First-principles data

| crystal | symmetry | method | result |
|---|---|---|---|
| Sc2CoPt | P4/mmm | r2SCAN | saturation magnetization 0.12 T; spin polarization of the density of states at the Fermi level 43 % |
| Fe2NiRh | Cmmm | r2SCAN | saturation magnetization 1.84 T; spin polarization of the density of states at the Fermi level -67 % |
| trigonal Cl6NpRbSr | No. 163 | r²SCAN+U | saturation magnetization 0.14 T |
| tetragonal ordered Hf0.5Ti1.5Zn | No. 123 | r2SCAN | saturation magnetization 0.044 T; spin polarization of the density of states at the Fermi level 11 % |
| triclinic K2O14Pu3Se2 | No. 2 | r²SCAN+U | saturation magnetization 0.20 T |
| monoclinic Br6CaTiTl | No. 15 | r²SCAN+U+rVV10 | saturation magnetization 0.039 T |
| YSc2Rh | Pnma | r2SCAN | saturation magnetization 0.071 T; spin polarization of the density of states at the Fermi level -11 % |
| tetragonal Ce4O10U | No. 87 | r²SCAN+U | saturation magnetization 0.12 T; spin polarization of the density of states at the Fermi level 100 % |